SnGe$_2$ in P3m1, no. 156 / PBEsol / C33: 110.9 GPa / C44: 29.75 GPa
ordered Zr$_{0.8}$Ti$_{0.2}$N in C2/m, no. 12 / PBE / lattice constant a: 10.64 angstrom / b-axis length: 3.204 angstrom / c: 7.856 angstrom / theoretical density: 6.874 g/cm³ / average nearest-neighbor distance ⟨d$_{NN}$⟩: 2.234 angstrom / cell angle beta (conventional cell): 119.5 degrees
Y$_2$Te$_2$S, two-dimensional structure, in the Bi$_2$Te$_2$S lattice / LDA (VWN)+SOC / calculated bandgap: 0.7 eV
Au$_2$AlSn in P-6m2, no. 187, uniaxially strained by -2.25% along [0001], zero transverse strain / SCAN / mean density of states in a window of roughly ±0.2 eV centred on E$_F$: 0.266 states/eV per atom / Fermi velocity averaged over the Fermi surface: 11.52 10⁵ m/s / strain energy per atom: 7.133 meV/atom / applied uniaxial stress (σ > 0 for tension): -4.885 GPa
CSi9 in I-4 / HSE06@PBE / calculated bandgap: 1.3 eV
GaS in R-3m / PBE+D3(BJ) / C33: 40.63 GPa / C44: 10.92 GPa / VRH Poisson's ratio: 0.247
α-GeTe / PET-OMat-S (machine-learned potential) (remark: without LO-TO splitting) / highest Γ-point phonon frequency: 147 cm^-1; vs expt.: highest zone-centre phonon = 140 cm⁻¹ (rhombohedral, A1 mode, Raman)
ordered Ge$_{0.2}$Si$_{0.8}$C in R3m, no. 160 / PBEsol / m$_e$*: 0.37 m₀
Na2LiInP2 in P-4m2 / PET-OMAD-S (machine-learned potential) / ΔE$_f$: -0.5 eV/atom
Mn$_3$AuZn$_2$ in P-3m1, no. 164 / SevenNet-l3i5 (machine-learned potential) / mean atomic volume: 15 Å^3/atom
SnO$_2$ in P6$_3$mc, no. 186, (0001) biaxial strain, ε = +4.5% / PBE+D3 / strain energy per atom: 43.06 meV/atom / mean in-plane stress σ$_∥$ (positive = tensile): 10.83 GPa
InAl$_2$P$_3$ in Cmc2$_1$, no. 36 / PBEsol / calculated direct band gap: 1.773 eV
Ga7AlP8 in P3m1 / HSE06@PBE / calculated bandgap: 2.1 eV
BaFe$_2$HfO$_6$ in P4/mmm, no. 123 / HSE06 / magnetic moment per atom: 1.0 μ_B/atom
IrBr$_3$, two-dimensional structure / PBE / electron affinity: 3.8 eV
ZrNiGe2 in Immm / PBEsol / mean density of states in a window of roughly ±0.2 eV centred on E$_F$: 0.575 states/eV per atom / Fermi velocity averaged over the Fermi surface: 4.122 10⁵ m/s
Mo2SSe3 in P-3m1, P-3m1 order with 20% unlike pairs / GFN1-xTB (tight binding) (remark: doubtful: it relaxed to a cell whose proportions differ from the given one's by over 8%) / mean atomic volume: 20 Å^3/atom
In$_3$Ga$_3$WO$_{12}$ in R3, no. 146, (0001) biaxial strain, ε = -1% / PBE / lattice strain perpendicular to the (0001) planes: 0.982 %
CuNi$_3$In$_2$ in P-6m2, no. 187, (0001) biaxial strain, ε = -1% / PBE / mean density of states in a window of roughly ±0.2 eV centred on E$_F$: 0.517 states/eV per atom
ordered Zr$_{0.25}$Ti$_{0.75}$N in Pm-3m, no. 221, ε_[001] = -1%, uniaxial / RPBE / mean atomic volume: 10 Å^3/atom
WC$_2$ in P6$_2$22, no. 180 / PBEsol / ΔE$_f$: 1.2 eV/atom
ordered RbGe$_{0.5}$Sn$_{0.5}$I$_{0.5}$Br$_{2.5}$ in Pmmm, no. 47 / PBEsol / ΔE$_f$: -1.2 eV/atom
Ni$_2$CuSn in Amm2, no. 38 / PBE (remark: doubtful: it includes the strain energy of another functional's geometry) / ΔE$_f$: -0.1 eV/atom
L10 NiCu, (100) biaxial strain, ε = +4.5% / PET-OMAD-S (machine-learned potential) / mean atomic volume: 11 Å^3/atom
Cd4Mg3ZnTe8 in I-4m2, at 0.5 GPa / PBEsol / mean atomic volume: 33 Å^3/atom
Hf$_2$ZrS$_6$ in P-3m1, no. 164 / HSE06@PBE / calculated direct band gap: 2.614 eV
PdNiAgIn$_2$ in P3m1, no. 156 / WC / mean density of states in a window of roughly ±0.2 eV centred on E$_F$: 0.516 states/eV per atom
Sb2FeAlO6 in C2/m / HSE06 (remark: doubtful) / magnetic moment per atom: 0.2 μ_B/atom
Si$_3$Ge$_2$Sn in P3m1, no. 156 / r²SCAN / lattice constant a: 4.032 angstrom / c: 9.888 angstrom / theoretical density: 4.153 g/cm³ / average nearest-neighbor distance ⟨d$_{NN}$⟩: 2.410 angstrom / shortest Si nearest-neighbour distance: 2.338 angstrom / d$_{max}$ from Si to its first coordination shell: 2.523 angstrom
Al$_8$N$_5$P$_3$ in P3m1, no. 156 / PBE+D3(BJ) / ΔE$_f$: -0.4 eV/atom
Mg$_3$SeTe$_2$ in Imm2, no. 44 / PBEsol (remark: without LO-TO splitting) / highest Γ-point phonon frequency: 281 cm^-1
Sc$_2$YN$_3$ in I4/mmm, no. 139, (001) biaxial strain, ε = +0.8% / PBEsol / lattice strain perpendicular to the (001) planes: -0.379 %